* PdAu3H (P4/mmm, No. 123): GGA-PBEsol shear modulus 28 GPa, Young's modulus 80 GPa
* Mg3BiN (P6_3/mmc, No. 194): r²SCAN shear modulus 53 GPa, Young's modulus 129 GPa
* defect chalcopyrite CdAl2Te4 (I-4): r²SCAN+rVV10 shear modulus 18 GPa, Young's modulus 46 GPa
* Bi17As2 (C2/m, No. 12): r²SCAN+rVV10 shear modulus 11 GPa, Young's modulus 29 GPa
* Bi2Sb2Te3 (R-3m, No. 166): r²SCAN+rVV10 shear modulus 22 GPa, Young's modulus 53 GPa
* Ta2SiTe4 (P-1, No. 2): r²SCAN+rVV10 shear modulus 28 GPa, Young's modulus 70 GPa
* Cs4Pd (Im-3m): r²SCAN+rVV10 shear modulus 2 GPa, Young's modulus 7 GPa
* Lu2Ir5InB2 (Cmmm, No. 65): r²SCAN shear modulus 79 GPa, Young's modulus 210 GPa
* Ti3NbW2C6 (C2/m, No. 12): GGA-PBEsol shear modulus 217 GPa, Young's modulus 531 GPa
* TiBeSi (P63/mmc): r²SCAN shear modulus 110 GPa, Young's modulus 263 GPa
* YBeSi (P63/mmc): r²SCAN shear modulus 89 GPa, Young's modulus 205 GPa
* Ba2CdTaO6 (Fm-3m, No. 225): r²SCAN+rVV10 shear modulus 62 GPa, Young's modulus 162 GPa
* CsPbCu4Br7 (F-43m): r²SCAN+rVV10 shear modulus 8 GPa, Young's modulus 22 GPa
* TlOsOBr4 (C2/m, No. 12): r²SCAN+rVV10 shear modulus 24 GPa, Young's modulus 59 GPa
* Sr3AuSi5 (P-62m, No. 189): r²SCAN shear modulus 48 GPa, Young's modulus 117 GPa
* CoTiN2 (I-42d): r²SCAN shear modulus 53 GPa, Young's modulus 143 GPa
* Sr2Pb2CePrCu3O10 (Cm, No. 8): r²SCAN+U shear modulus 46 GPa, Young's modulus 121 GPa
* TiWB4 (Immm, No. 71): r²SCAN shear modulus 227 GPa, Young's modulus 545 GPa
* Tl4Si2Te5Se (P-1): r²SCAN+rVV10 shear modulus 12 GPa, Young's modulus 31 GPa
* Mn2W3O8 (P63mc): r²SCAN+U shear modulus 65 GPa, Young's modulus 173 GPa
* Sc3B4Se (R-3m): GGA-PBEsol shear modulus 133 GPa, Young's modulus 313 GPa
* CeCuS2 (P2_1/c, No. 14): r²SCAN shear modulus 40 GPa, Young's modulus 102 GPa
* wurtzite AlP (P6_3mc, No. 186): r²SCAN shear modulus 50 GPa, Young's modulus 127 GPa
* ErRu2Si2 (I4/mmm, No. 139): r²SCAN shear modulus 86 GPa, Young's modulus 221 GPa
* KFeS2 (P2_1/c, No. 14): r²SCAN shear modulus 6 GPa, Young's modulus 16 GPa
* ScAsS (P4/nmm, No. 129): r²SCAN shear modulus 35 GPa, Young's modulus 91 GPa
* Mg2NbO2F3 (Pmn21): r²SCAN shear modulus 83 GPa, Young's modulus 203 GPa
* CuInAs2Se6 (P31c, No. 159): r²SCAN shear modulus 13 GPa, Young's modulus 33 GPa
* ordered Ra2BaHf2.5Ti0.5O9 (P-3m1, No. 164): r²SCAN shear modulus 108 GPa, Young's modulus 267 GPa
* schafarzikite-type MgSb2O4: r²SCAN shear modulus 24 GPa, Young's modulus 64 GPa
* Ca2NbO4 (Pbam, No. 55): r²SCAN shear modulus 62 GPa, Young's modulus 160 GPa
* Fe7Ga5Al19 (R3): r²SCAN shear modulus 72 GPa, Young's modulus 184 GPa